Calculated properties

Calculations on Si-terminated hexagonal MoSi2(10-11) with one Mo atom 1.7 Å below the surface replaced by Ir with BEEF-vdW on rescaled rev-vdW-DF2 geometries (remark: the same calculation in rev-vdW-DF2 missed its lab check on pure metals) yield an energy to replace one molybdenum atom with iridium using the elemental solids as reservoirs of 0.09 eV and an energy of the impurity at this site relative to the same kind of site 4.6 Å deep (negative means more stable here) of -0.54 eV.